[PBE] CdZnTe2 (P-4m2): mean electron mass = 0.06 electron masses
[r2SCAN] BaSr2Ti3O9 (P-3m1): mean electron mass = 0.62 electron masses